## ordered In0.5Al0.5Se in C2/c, no. 15
r²SCAN+rVV10 results
remark: has imaginary modes; without LO-TO splitting
highest phonon wavenumber at q = 0 (without LO–TO splitting): 423 cm-1

## KBiO2 in C2/c, no. 15
r2SCAN results
remark: without LO-TO splitting
highest phonon wavenumber at q = 0 (without LO–TO splitting): 538 cm-1

## Al2SnO4 in Ama2, no. 40
r2SCAN results
remark: without LO-TO splitting
highest phonon wavenumber at q = 0 (without LO–TO splitting): 934 cm-1

## ZnTi(BO3)2 in P2_1/c, no. 14
r2SCAN results
remark: without LO-TO splitting
highest phonon wavenumber at q = 0 (without LO–TO splitting): 1343 cm-1

## KBiP2S6 in P2_1, no. 4
r2SCAN results
remark: without LO-TO splitting
highest phonon wavenumber at q = 0 (without LO–TO splitting): 664 cm-1

## Rb3NaW2O8 in P-3m1
r2SCAN results
remark: without LO-TO splitting
highest phonon wavenumber at q = 0 (without LO–TO splitting): 949 cm-1

## AuAsTe in Pca2_1, no. 29
r²SCAN+rVV10 results
remark: without LO-TO splitting
highest phonon wavenumber at q = 0 (without LO–TO splitting): 223 cm-1

## RbNdTa2O7 in P4/mmm, no. 123
r2SCAN results
remark: has imaginary modes; without LO-TO splitting
highest phonon wavenumber at q = 0 (without LO–TO splitting): 927 cm-1

## Ni3Mo2O8(TeO3) in C2/m, no. 12
r²SCAN+U results
remark: without LO-TO splitting
highest phonon wavenumber at q = 0 (without LO–TO splitting): 960 cm-1

## cubic SrHfO3 in Pm-3m, no. 221
r2SCAN results
remark: has imaginary modes; without LO-TO splitting
highest phonon wavenumber at q = 0 (without LO–TO splitting): 589 cm-1

## BaPd2Sb2 in I4/mmm, no. 139
r²SCAN+rVV10 results
remark: has imaginary modes; without LO-TO splitting
highest phonon wavenumber at q = 0 (without LO–TO splitting): 166 cm-1

## RbY(SeO3)2 in Pnma, no. 62
r2SCAN results
remark: without LO-TO splitting
highest phonon wavenumber at q = 0 (without LO–TO splitting): 864 cm-1

## L12 Ni3Ge
r2SCAN results
remark: without LO-TO splitting
highest phonon wavenumber at q = 0 (without LO–TO splitting): 297 cm-1

## Ba6PdSe5 in C2/m
r²SCAN+rVV10 results
remark: without LO-TO splitting
highest phonon wavenumber at q = 0 (without LO–TO splitting): 133 cm-1

## CsFe(HPO4)F2 in C222_1, no. 20
r²SCAN+U results
remark: without LO-TO splitting
highest phonon wavenumber at q = 0 (without LO–TO splitting): 3087 cm-1

## CuSeO3·2H2O in P212121
r2SCAN results
remark: without LO-TO splitting
highest phonon wavenumber at q = 0 (without LO–TO splitting): 3631 cm-1

## AgInGa4Te8 in C2
r²SCAN+rVV10 results
remark: without LO-TO splitting
highest phonon wavenumber at q = 0 (without LO–TO splitting): 224 cm-1

## Na3MoO3N in Pmn2_1, no. 31
r2SCAN results
remark: without LO-TO splitting
highest phonon wavenumber at q = 0 (without LO–TO splitting): 987 cm-1

## Sr4Ru4O11 in P1
r2SCAN results
remark: without LO-TO splitting
highest phonon wavenumber at q = 0 (without LO–TO splitting): 679 cm-1

## Cr(SO4)F in P-1, no. 2
r²SCAN+U results
remark: without LO-TO splitting
highest phonon wavenumber at q = 0 (without LO–TO splitting): 1195 cm-1

## Na3Sc2(BO3)3 in R-3c, no. 167
r2SCAN results
remark: has imaginary modes; without LO-TO splitting
highest phonon wavenumber at q = 0 (without LO–TO splitting): 1396 cm-1

## MoMn2P12 in C2/c, no. 15
r2SCAN results
remark: without LO-TO splitting
highest phonon wavenumber at q = 0 (without LO–TO splitting): 530 cm-1

## CuNb(PO4)2 in P2_1/m, no. 11
r2SCAN results
remark: without LO-TO splitting
highest phonon wavenumber at q = 0 (without LO–TO splitting): 1264 cm-1

## Ta2O5 in C2/m, no. 12
r2SCAN results
remark: without LO-TO splitting
highest phonon wavenumber at q = 0 (without LO–TO splitting): 861 cm-1

## InP3O9 in Cc, no. 9
r2SCAN results
remark: without LO-TO splitting
highest phonon wavenumber at q = 0 (without LO–TO splitting): 1328 cm-1

## La2CuCoO6 in R-3, no. 148
r²SCAN+U results
remark: has imaginary modes; without LO-TO splitting
highest phonon wavenumber at q = 0 (without LO–TO splitting): 619 cm-1

## MgPd5P in P4/mmm, no. 123
r2SCAN results
remark: without LO-TO splitting
highest phonon wavenumber at q = 0 (without LO–TO splitting): 314 cm-1

## ordered SrSe0.5S0.5 in R-3m, no. 166
r²SCAN+rVV10 results
remark: without LO-TO splitting
highest phonon wavenumber at q = 0 (without LO–TO splitting): 216 cm-1

## SrCoF4 in I4/mcm, no. 140
r²SCAN+U results
remark: has imaginary modes; without LO-TO splitting
highest phonon wavenumber at q = 0 (without LO–TO splitting): 464 cm-1

## Ba4Ag4Si2Te9 in Pbam, no. 55
r²SCAN+rVV10 results
remark: without LO-TO splitting
highest phonon wavenumber at q = 0 (without LO–TO splitting): 479 cm-1

## TlAgThCl6 in P-31c, no. 163
r²SCAN+rVV10 results
remark: has imaginary modes; without LO-TO splitting
highest phonon wavenumber at q = 0 (without LO–TO splitting): 293 cm-1

## Cu2WSe4 in P-42m, no. 111
r²SCAN+rVV10 results
remark: without LO-TO splitting
highest phonon wavenumber at q = 0 (without LO–TO splitting): 306 cm-1